{"formula": "orthorhombic Au₂O₃", "sg": "Fdd2", "case": "Cuᵢ, chemical potential limit: equilibrium with host decomposition phases", "xc": "r²SCAN with HSE06 band edges", "defect formation enthalpy with the Fermi energy at midgap [eV]": 2.04}
{"formula": "monoclinic YCo₃O₆", "sg": "C2/m", "case": "Y_Co, 4h position, fractional coordinates 0, 0.17, 0.5, at the chemical potentials of the compound's decomposition products", "xc": "r²SCAN with HSE06 band edges", "remark": "further charges may be stable", "defect formation enthalpy with the Fermi energy at midgap [eV]": 2.84}
{"formula": "rhombohedral HgGa₄Sb₄Te", "sg": "R3m", "case": "Co_Ga, 3a site (0, 0, 0.2), most favorable growth conditions for the defect", "xc": "r²SCAN+rVV10 with HSE06 band edges", "remark": "further charges may be stable", "defect formation enthalpy with the Fermi energy at midgap [eV]": 1.48}
{"formula": "rhombohedral Mg₃TeO₆", "sg": "R3", "case": "Cl_O, Wyckoff site 9b, x = 0.05, y = 0.37, z = 0.28, growth conditions minimizing the defect formation energy", "xc": "r²SCAN with HSE06 band edges", "defect formation enthalpy with the Fermi energy at midgap [eV]": 2.24}